Computed values

cubic NiIn2 in #225, +2% equibiaxial strain in (001) by WC (remark: without LO-TO splitting) => maximum zone-center phonon frequency (no LO-TO splitting) 176 cm⁻¹
orthorhombic BaYCuS3 in #63, +3.38% shear, axes [001] and [010] by PBEsol => strain energy Es 0.917 meV atom⁻¹, shearing stress 0.415 GPa
Sr2Pb4Sb3As in Cm by HSE06 => formation energy -0.53 eV per atom
monoclinic Li4Sr3SnGeN6 in #8 by LDA => directionally averaged hole effective mass (harmonic mean) 0.989 m₀